First-principles data

MgAl2TeSe3 [P1], at 300 K by r²SCAN+rVV10 -> cubic forces at classical thermal displacements percent of harmonic 18, four phonon percent of heat carrying phonons scattering 8, tunnelling percent of conductivity 1